First-principles data

Crystal & Space group & Theory & Remark & Result \\
\hline
Sb$_{2}$OSe$_{2}$ & C2/m & r2SCAN + spin-orbit coupling & The undoped crystal's own electrons and holes change the coefficient by 10 μV/K or more up to 10¹⁹ per cm³ at 900 K, and the second set's often at heavier doping and lower temperature too. Those values, of which some even have their sign reversed, hang on the gap, and on giving electrons and holes the same relaxation time. r2SCAN usually makes a gap too narrow. HSE06 gives these bands a gap of 1.35 eV & undoped conductivity σ divided by scattering time τ at 600 K 0.00087 ×10¹⁸ per Ω m s; undoped conductivity σ divided by scattering time τ at 900 K 0.045 ×10¹⁸ per Ω m s \\
2H-GeSi & - & HSE06 + spin-orbit coupling & - & ratio of a-axis electrical conductivity to relaxation time at 600 K without doping 0.0016 ×10¹⁸ per Ω m s; ratio of a-axis electrical conductivity to relaxation time at 900 K without doping 0.062 ×10¹⁸ per Ω m s; undoped electrical conductivity over relaxation time along the c axis at 600 K 0.00089 ×10¹⁸ per Ω m s; undoped electrical conductivity over relaxation time along the c axis at 900 K 0.035 ×10¹⁸ per Ω m s \\
AuAlTe$_{2}$ & Ibam & r2SCAN + spin-orbit coupling & - & ratio of a-axis electrical conductivity to relaxation time at 600 K without doping 0.00010 ×10¹⁸ per Ω m s; ratio of a-axis electrical conductivity to relaxation time at 900 K without doping 0.0053 ×10¹⁸ per Ω m s; undoped electrical conductivity over relaxation time along the b axis at 600 K 9.6e-05 ×10¹⁸ per Ω m s; undoped electrical conductivity over relaxation time along the b axis at 900 K 0.0047 ×10¹⁸ per Ω m s; undoped electrical conductivity over relaxation time along the c axis at 600 K 0.00020 ×10¹⁸ per Ω m s; undoped electrical conductivity over relaxation time along the c axis at 900 K 0.0098 ×10¹⁸ per Ω m s \\
Zn(NH$_{3}$)$_{2}$Se$_{4}$ & P2$_{1}$ & r2SCAN + spin-orbit coupling & The undoped crystal's own electrons and holes change the coefficient by 10 μV/K or more up to 10¹⁸ per cm³ at 900 K, and the second set's often at heavier doping and lower temperature too. Those values hang on the gap, and on giving electrons and holes the same relaxation time. r2SCAN usually makes a gap too narrow. HSE06 gives these bands a gap of 1.80 eV & σ/τ (undoped, best-conducting axis, 600 K) 0.00012 ×10¹⁸ per Ω m s; σ/τ (undoped, best-conducting axis, 900 K) 0.013 ×10¹⁸ per Ω m s; undoped electrical conductivity normalised by relaxation time τ (second principal axis, 600 K) 5.4e-05 ×10¹⁸ per Ω m s; undoped electrical conductivity normalised by relaxation time τ (second principal axis, 900 K) 0.0055 ×10¹⁸ per Ω m s; electrical conductivity divided by relaxation time (undoped, third-best conducting axis, 600 K) 2.3e-05 ×10¹⁸ per Ω m s; electrical conductivity divided by relaxation time (undoped, third-best conducting axis, 900 K) 0.0020 ×10¹⁸ per Ω m s \\
InMo3Se3 & P63/m & r2SCAN + spin-orbit coupling & The undoped crystal's own electrons and holes change the coefficient by 10 μV/K or more up to 10²⁰ per cm³ at 300 K, up to 10²⁰ at 600 K and up to 10²⁰ at 900 K, and the second set's often at heavier doping and lower temperature too. Those values, of which some even have their sign reversed, hang on the overlap, and on giving electrons and holes the same relaxation time. r2SCAN can close a real gap. HSE06 gives these bands no gap & undoped conductivity σ divided by scattering time τ at room temperature 60 ×10¹⁸ per Ω m s; undoped conductivity σ divided by scattering time τ at 600 K 67 ×10¹⁸ per Ω m s; undoped conductivity σ divided by scattering time τ at 900 K 68 ×10¹⁸ per Ω m s \\
Ba3In2O5Se & P4/mmm & HSE06 + spin-orbit coupling & - & undoped conductivity σ divided by scattering time τ at 900 K 0.0018 ×10¹⁸ per Ω m s \\
bismuth oxyselenide & I4/mmm & r2SCAN + spin-orbit coupling & The undoped crystal's own electrons and holes change the coefficient by 10 μV/K or more up to 10¹⁸ per cm³ at 600 K and up to 10¹⁹ at 900 K, and the second set's often at heavier doping and lower temperature too. Those values, of which some even have their sign reversed, hang on the gap, and on giving electrons and holes the same relaxation time. r2SCAN usually makes a gap too narrow. HSE06 gives these bands a gap of 0.82 eV & undoped conductivity σ divided by scattering time τ at 600 K 0.038 ×10¹⁸ per Ω m s; undoped conductivity σ divided by scattering time τ at 900 K 0.43 ×10¹⁸ per Ω m s \\
full-Heusler YPd$_{2}$Bi & - & r2SCAN + spin-orbit coupling & The undoped crystal's own electrons and holes change the coefficient by 10 μV/K or more up to 10²¹ per cm³ at 300 K, up to 10²¹ at 600 K and up to 10²¹ at 900 K, and the second set's often at heavier doping and lower temperature too. Those values hang on the overlap, and on giving electrons and holes the same relaxation time. HSE06 gives these bands no gap & undoped conductivity σ divided by scattering time τ at room temperature 170 ×10¹⁸ per Ω m s; undoped conductivity σ divided by scattering time τ at 600 K 180 ×10¹⁸ per Ω m s; undoped conductivity σ divided by scattering time τ at 900 K 190 ×10¹⁸ per Ω m s \\